formula	symmetry	system	theory	net magnetic moment [μB per atom]
triclinic CrGe2F6	P-1, No. 2	isolated sheet, 2 layers	DFT-HSE06	0.44